Simulation summary

crystal  symmetry  case  method  remark  result
perovskite NiErO3  Pnma  -  PBE+U  -  lattice parameter along the a axis 5.636 angstrom; b lattice parameter 7.395 angstrom; length of lattice vector c 5.170 angstrom
Zn3Cd2STe4  R3m  -  HSE  -  lattice parameter along the a axis 4.356 angstrom; length of lattice vector c 53.84 angstrom; calculated density 5.423 g cm⁻³; avg. NN distance r_NN 2.608 angstrom; minimum first-shell distance around Te 2.639 angstrom; largest Te–ligand distance in the first coordination shell 2.810 angstrom
CuAg2N  C2/m  on the lattice of CuAg2O  GGA-PBEsol  -  electronic density of states near the Fermi level (within about 0.2 eV) 0.479 states/eV per atom
C12H8Br2AuN4  P-1  -  rVV10  doubtful: a missing or small moment may come from starting with too little spin, or none  enthalpy of formation -0.02 eV atom⁻¹